First-principles data

At the PBEsol level, the (100) surface of ScRhAu2 (space group I4/mmm) (3.9 Å film) (remark: doubtful) shows a density of states within about 0.2 eV of the Fermi energy of 0.479 states/eV per atom.
According to HISS, molybdenum substituting for niobium (Mo_Nb) in Hf2NbWC4 (space group P-1) (1 in 4) has a density of states within about 0.4 eV of the Fermi energy of 0.206 states/eV per atom.
According to r2SCAN+rVV10, sodium substituting for barium (Na_Ba) in Ba3NiO4 (space group R-3c) (1 in 12) has a cell spin magnetic moment of 9 Bohr magnetons and a largest on-site spin moment of 1.544 Bohr magnetons.
According to vdW-DF2, the (110) surface of BaLa8Ir4 (space group C2/m) (8.2 Å film) (remark: doubtful: it includes the strain energy of another functional's geometry) has a γ_surf of 0.94 J/m².
According to rev-vdW-DF2, the neutral niobium vacancy (V_Nb) in TiTa2NbMo4 (space group R-3m) (32-atom cell) has a density of states within about 0.4 eV of the Fermi energy of 0.966 states/eV per atom.
According to MACE-MPA-0+D3(BJ) (machine-learned potential), a neutral Hf vacancy in Hf2ZrTiO8 (space group C2/m) (36-atom cell, from the pure elements) has a defect formation enthalpy ΔHf of 15.27 eV.
According to r2SCAN+SOC, neutral interstitial rhodium (Rh_i) in SrRh6SiAs3 (space group P-6m2) (33-atom cell, from the pure elements) has a defect formation enthalpy ΔHf of 4.29 eV.
According to HSE06, Ir2CoAl4 (space group R-3m) has a calculated bandgap of 0.00 eV.
According to PET-OMat-S (machine-learned potential), Ca3Sb2P (space group P6_3) has a mean atomic volume of 30.1 A^3/atom.
At the EAM (force field) level, the AgCuAl(100) surface (space group P2_1/m) (8.2 Å film) shows a γ_surf of 1.24 J/m².
According to optPBE-vdW, the Ti6CoCu5(010) surface (space group Cmm2) (12.9 Å film) has a calculated bandgap of 0.00 eV.
According to BEEF-vdW, rhenium substituting for molybdenum (Re_Mo) in V3W3Mo (space group P-1) (1 in 4) (remark: doubtful: it includes the strain energy of another functional's geometry) has a substitutional energy of -0.55 eV.
According to r2SCAN+D3(BJ)-ATM, Pt2Cu (space group P6_3/mmc) has a density of states within about 0.2 eV of the Fermi energy of 0.843 states/eV per atom.
At the PBEsol level, the IrAl3(0001) surface (space group P6_3/mmc) (7.7 Å film) shows a γ_surf of 1.60 J/m².
According to HSE06, Sc2SeS (space group P63/mmc) has a density of states within about 0.4 eV of the Fermi energy of 0.297 states/eV per atom.
At the TM level, arsenic substituting for tellurium (As_Te) (site 1 of 2) in Cd3Hg3S4Te2 (space group P3m1) (1 in 6) (remark: doubtful: it includes the strain energy of another functional's geometry) shows a substitutional energy of 0.70 eV.
At the r2SCAN level, a neutral tin antisite on the titanium site (Sn_Ti) in a sheet of ZrTiSnS6 (36-atom cell) (remark: doubtful) shows an IP of 6.87 eV.
At the PBEsol level, the (100) surface of Eu2CN2Cl2 (space group C2/m) (14.2 Å film) shows an IP of 1.69 eV.
At the r2SCAN+D3(BJ) level, Sn4PtS5Se5 (space group Cm) shows a formation energy of -0.50 eV per atom.
According to r2SCAN+SOC, a neutral gallium antisite on the antimony site (Ga_Sb) in Ti7Nb3Ga3Sb3 (space group P-62m) (32-atom cell, from the pure elements) (remark: doubtful: it includes the strain energy of another functional's geometry) has a defect formation enthalpy ΔHf of 0.09 eV.
At the PBEsol level, the Ta3WMo8(001) surface (space group Immm) (4.8 Å film) shows a vacuum work function of 4.07 eV.
At the HSE06 level, zinc substituting for copper (Zn_Cu) in Hf4CuP (space group P4/mcc) (1 in 4) shows a substitutional energy of -0.23 eV.
According to HSE06, the (100) face of CaHfS3 (calcium hafnium sulfide) (space group Pnma) (3.5 Å film) has a mean nearest-neighbour distance of 2.490 Å, a height difference between the highest and lowest nuclei in the film of 2.283 Å and a shortest interatomic distance d_min of 2.394 Å.
According to PBEsol, the NiVO4(001) surface (space group C2/m) (12.0 Å film) has a vacuum work function of 6.26 eV.
At the r2SCAN level, lithium substituting for niobium (Li_Nb) in cubic perovskite BaNbO3 (space group Pm-3m) (1 in 8) (remark: doubtful) shows a density of states within about 0.4 eV of the Fermi energy of 0.205 states/eV per atom.
At the PET-OMat-S (machine-learned potential) level, Ta4VCrFe2 (space group P4/mmm) shows a bulk modulus of 210 GPa.
At the r2SCAN+rVV10 level, a two-dimensional structure of SnBiSe (space group P3m1) (1 layer) (remark: doubtful) shows a vacuum work function of 3.43 eV.
According to r2SCAN, Ta substituting for Ti in Ti3Ni2Au3 (space group P-62m) (1 in 9) has a lattice parameter a of 6.769 Å, a c lattice constant of 3.076 Å, a ⟨dNN⟩ (dopant site, 12-fold coordination) of 2.825 Å and a relative change in volume per atom of 0.489 %.
According to r2SCAN+rVV10, a two-dimensional structure of PtSn2V2Se10 (space group Cm) (1 layer) (remark: not the ground state) has a cleavage energy of 0.32 J/m².
At the SCAN+rVV10 level, the La6RuTe5(100) surface (space group C2/m) (11.0 Å film) shows a vacuum work function of 2.92 eV.
According to r2SCAN+SOC, In4Ga4P3As5 (space group Pm) has a calculated max. energy gap near EF of 0.655 eV and a calculated HOMO-LUMO energy gap ΔEHL of 0.655 eV.
At the r2SCAN level, the neutral tellurium vacancy (V_Te) (site 2 of 2) in Ba4SeTe3 (space group Cmmm) (32-atom cell) (remark: doubtful: the moment doesn't fit the electron count, so bands are partly filled on this k-mesh) shows a cell spin magnetic moment of 0.771 Bohr magnetons and a largest on-site spin moment of 0.019 Bohr magnetons.